Calculated properties

With r2SCAN meta-GGA, we obtain for P substituting for Al at the Σ11 (113)[1-10] symmetric tilt grain boundary in L12 Al3Sc (substituting for Al 1.4 Å from the boundary plane, one solute atom per 1.11 nm²) (remark: not checked against measurements) an E_seg relative to a substitutional site in bulk Al3Sc (negative if bound) of -0.69 eV.